DFT results

## amorphous Al$_2$O$_3$ surface at a coverage of 7.2 F atoms per nm², surface Al atom (bonded to 3 O and F, and to F of the adsorbate; 3.0 Å below the adsorbate-free surface's top heavy atom) beside reacted HF (split into F (on Al) and H (on O)), coverage = 0.90/nm2
HSE06 ΔSCF on r2SCAN+rVV10 geometries results
remark: its lab check passed, but had no case like this; one small patch, and a learned potential made the glass; the surface is metastable, as it has a lower form; its calibration, in a metal, may not carry over; other products may be lower
Al 2p3/2 core ionization energy (relative to the vacuum level of the surface with no adsorbate, calibrated using one experimental peak): 81.56 eV